DFT results

tetragonal Ti2Pt2SiGe [P-4m2, No. 115] (uniaxial strain ε = -3.6% along [100]) was studied in DFT (r2SCAN), where its energy relative to the unstrained cell equals 13.70 meV/atom and its uniaxial stress, positive in tension equals -6.847 GPa.
trigonal Hg2STe [P3m1, No. 156] (+1% equibiaxial strain in (0001)) was studied in AM05, where its volume equals 31.3 Å³ per atom.